Computed values

SnGe2O6 [C222] by PET-OMat-S (machine-learned potential) -> volume per atom 18.7 Å³ per atom
FeNbSe4 [Cm], -0.5% biaxial strain in the (100) plane by r2SCAN meta-GGA (remark: doubtful: it includes the strain energy of another functional's geometry) -> energy relative to the unstrained structure 3.815 meV per atom
NiRu3Si4 [Pm], -2.4% biaxial strain in the (100) plane by r2SCAN+rVV10 -> DOS within ~0.2 eV of EF 0.353 states/eV per atom
AlCHfNb [P-6m2], P-6m2 order with 33% unlike pairs by DFT (PBE) -> crystallographic density Dx 8.276 g cm⁻³, nearest-neighbor distance averaged over all atoms 2.394 angstrom, a 3.177 angstrom, unit-cell edge length c 28.50 angstrom
BaMg2P2 [P-3m1], +2.25% biaxial strain in the (0001) plane, other dimensions held by optB88-vdW -> electron effective mass 0.40 m₀
HfSi3Ti2V2 [Pmmm] by DFT (PBEsol) -> DOS within ~0.2 eV of EF 0.772 states/eV per atom
CoCuNi [P3m1], -3% uniaxial strain along [1-100] by DFT (PBE) -> volume per atom 11.1 Å³ per atom
BiO3Ti [R-3c] by DFT (PBEsol) -> frequency of the lowest Γ-point optical mode (negative values denote imaginary frequencies) 64.32 cm-1